Calculated properties

Na2TaBiO6 (sodium tantalum bismuth oxide) in R3 by r2SCAN => lowest optical-branch frequency at the BZ center (negative for an imaginary mode) 61.48 1/cm, direction-averaged optical dielectric constant 5.095, polarization-averaged long-wavelength refractive index 2.257, birefringence (ne − no) 0.027